DFT results

At the HSE06 (relaxed in HSE06) level, F_O in amorphous In-Zn oxide (In:Zn = 5:1) (O site, d(In–O) = 2.06, 2.13, 2.24 Å in the defect-free cell) (remark: a learned potential made the glass; not checked against measurements; one site in one model) shows a Fermi level, counted upwards from the conduction band minimum, at which the ion takes two electrons and parts into a neutral O vacancy and a distant ion (charge +1) of 0.84 eV.